Computed values

At the PBEsol level, a neutral barium vacancy (VBa) in hexagonal Ba2Ag2CS in P-6m2 (24-site supercell, all Δμ = 0 relative to the elemental phases) shows a formation energy of 1.65 eV.